crystal & symmetry & system & theory & result & observed \\
\hline
Nb$_9$Ge$_2$Sb & P$\bar{3}$c1 & (10$\bar{1}$4) surface & r²SCAN & surface energy per unit area 2.01 J m⁻² & - \\
CuInSeS & Pmm2 & - & r²SCAN & density ρ 5.26 g/cm³; decomposition energy ΔE$_d$ (compound minus competing phases) 7 meV/atom; E$_{coh}$ 3.54 eV/atom & - \\
Cd3ZnS4 & I-42m & - & r2SCAN+rVV10 & cell volume per atom 23.5 Å3/atom & - \\
NiTe$_2$O$_5$ & Pnma & - & r2SCAN+U & largest local moment 1.70 μ_B; saturation magnetic polarisation J$_s$ 0.00 T; FM stabilisation energy against the most favourable competing order -4 meV per magnetic atom & - \\
LaGeSbO6 & P312 & temperature: 300 & Boltzmann equation in r2SCAN & avg. lattice thermal conductivity (LTC) at 300 K with the r2SCAN meta-GGA 8.8 W/(m·K); minimum principal component of κ$_{ph}$(300 K) from the BTE at the r²SCAN level 7.15 W/(m·K); lattice thermal conductivity anisotropy ratio κ$_{max}$/κ$_{min}$ at 300 K (BTE, r2SCAN) 1.35; mean fractional phonon linewidth at T = 300 K from r²SCAN Boltzmann transport calculations 1.17 %; proportion of κ$_L$ due to wave-like phonon tunnelling at 300 K (Boltzmann equation, r2SCAN) 2.71 % & - \\
Ra$_2$Pd$_2$Au & Cmcm & - & r²SCAN & cell volume per atom 30.4 Å3/atom & - \\
V$_2$O$_4$F & C2/m & - & r2SCAN+U+rVV10 & E$_f$ -2.34 eV/atom & - \\
Sc4HfN5 & I4/m & - & r²SCAN & ρ(300 K) 11.0 μΩ-cm & - \\
PtHfTiO$_6$ & P312 & temperature: 300 & r2SCAN+U & phonon thermal conductivity in the c direction at 300 K from the BTE with r2SCAN+U force constants 11.88 W/(m·K) & - \\
TiGeAs & P4/nmm & spin-orbit: if heavy & r²SCAN & line resistivity at 8 nm linewidth and 300 K (square cross-section, r2SCAN with any spin-orbit coupling correction) 34.1 μΩ-cm & - \\
Y$_4$ZrIr$_2$ & C2/c & (111) surface & r²SCAN & E$_{vac}$ − E$_F$ 2.85 eV & - \\
YSc(BO$_3$)$_2$ & R$\bar{3}$ & - & r²SCAN & E$_f$ -3.31 eV/atom & - \\
Ni$_2$Be$_2$P & I4mm & (110) surface, spin-paired calculation & r²SCAN & surface energy per unit area 1.00 J m⁻² & - \\
Zn$_2$Pt$_2$SnO$_8$ & Pnnm & spin-paired calculation & r²SCAN & density ρ 8.68 g/cm³; E$_{coh}$ 4.30 eV/atom & - \\
Cs2KSc(BO3)2 & P21 & - & r²SCAN & density ρ 3.53 g/cm³; decomposition energy ΔE$_d$ (compound minus competing phases) -23 meV/atom; E$_{coh}$ 5.63 eV/atom & - \\
BaSr$_2$TiO$_5$ & P4/ncc & - & r2SCAN with the gap of HSE06, with independent particles & maximum principal long-wavelength index of refraction 1.95; single-oscillator energy E$_0$ 9.3 eV & - \\
BaVO$_3$ & P6$_3$/mmc & - & r²SCAN & density ρ 6.05 g/cm³; decomposition energy ΔE$_d$ (compound minus competing phases) 56 meV/atom; E$_{coh}$ 6.02 eV/atom; D(E$_F$) 0.24 per eV per atom & - \\
MgHgCd2S4 & I-42m & (101) surface & r²SCAN & surface energy per unit area 0.60 J m⁻² & - \\
Ag5Pd4Sm & P4/mmm & - & phonons alone in r2SCAN, at 300 K & r2SCAN electron mean free path at 300 K 27.7 nm & - \\
ZnGa$_2$SnN$_4$ & I$\bar{4}$ & temperature: 300 & Boltzmann equation in r2SCAN & avg. lattice thermal conductivity (LTC) at 300 K with the r2SCAN meta-GGA 63.2 W/(m·K); minimum principal component of κ$_{ph}$(300 K) from the BTE at the r²SCAN level 62.88 W/(m·K); lattice thermal conductivity anisotropy ratio κ$_{max}$/κ$_{min}$ at 300 K (BTE, r2SCAN) 1.02; mean fractional phonon linewidth at T = 300 K from r²SCAN Boltzmann transport calculations 0.32 %; proportion of κ$_L$ due to wave-like phonon tunnelling at 300 K (Boltzmann equation, r2SCAN) 0.13 % & - \\
Zn$_3$GaAl$_4$ & P3m1 & - & r²SCAN & incompressibility 85 GPa & - \\
LaTcO$_5$ & Cc & - & r²SCAN & calculated Kane energy at the minimum direct band gap 0.00 eV & - \\
Sc$_3$As$_2$Se & Immm & - & r²SCAN & magnetization M 0.00 Bohr magnetons per atom & - \\
barium metaniobate & R3m & - & r²SCAN & largest squared coupling factor of the longitudinal thickness mode 54.9 %; highest longitudinal piezoelectric stress constant 7.52 C m⁻²; largest thin-film transverse piezoelectric coefficient e31,f 17.22 C m⁻²; piezoelectric voltage coefficient g$_{33}$ along the direction of its maximum 116.8 mV m/N; maximum piezoelectric energy-harvesting FOM (e$_{31}$,f)²/(ε_0ε_r) 147.8 GPa; hydrostatic piezoelectric coefficient d$_h$ 20.2 pC/N & - \\
Ca$_3$Mg$_5$Zn$_{10}$ & Cc & - & r²SCAN & cell volume per atom 19.0 Å3/atom & - \\
Si3N4 & P63/m & - & r²SCAN & calculated band-gap energy 4.73 eV & Si3N4 (amorphous): band gap = 5.0 eV (298 K) \\
Cd2GaAsS2 & Pmn21 & - & HSE06 & calculated band-gap energy 1.43 eV & - \\
Na$_2$MgSn & P6$_3$/mmc & - & r²SCAN & magnetization M 0.00 Bohr magnetons per atom & - \\
TiZnCu2S4 & P-42m & - & HSEsol & cell volume per atom 18.6 Å3/atom & - \\
ordered Mg$_{0.7}$Cd$_{0.3}$Se$_{0.2}$S$_{0.8}$ & P3m1 & (11$\bar{2}$0) surface & r²SCAN & surface energy per unit area 0.52 J m⁻² & - \\
BePt4S5 & P42/m & - & r²SCAN & lattice thermal conductivity κ$_a$ at 300 K from r2SCAN BTE calculations 22.26 W/(m·K); lattice thermal conductivity along the b axis at 300 K (BTE, r2SCAN) 22.26 W/(m·K); c-axis lattice thermal conductivity at 300 K from the Boltzmann transport equation with r2SCAN 16.16 W/(m·K); Λ$_{50}$ at 300 K (phonon BTE, r2SCAN) 235.3 nm; lattice contribution to the thermal conductivity at 300 K (directional average, single isotope per element, r2SCAN + BTE) 20.40 W/(m·K); r2SCAN BTE 4ph share of heat-carrying phonon scattering at T = 300 K 6.0 % & - \\
scandium tantalate & P$\bar{4}$2$_1$m & - & r²SCAN & high-frequency dielectric constant 4.82; frequency of the lowest-lying optic mode at the zone centre 121 1/cm; ω$_{max}$(Γ) with LO–TO splitting 858 1/cm; average frequency of the IR-active modes 216 1/cm; smallest principal static dielectric constant 30.3 & - \\